Calculations on a (1 1 0)-oriented AlGaZnTe4 surface [I-4] (outermost layer half a plane of GaTe2, subsurface Te) with r2SCAN+rVV10 yield an occupied surface-state energy referenced to the valence band top of 0.40 eV and an average surface stress (f_xx + f_yy)/2 (positive in tension) of 0.3 N/m. With HSE06, we obtain for the F_{O}–V_{Hf} pair in baddeleyite-type hafnium oxide (remark: the host may rearrange around F_O–v_Hf(+1); the host may rearrange around v_Hf(0)) an E_b (energy released on pairing) for F_{O}^+ + V_{Hf}^0 ⇌ (F_{O}–V_{Hf})^+ of 0.20 eV.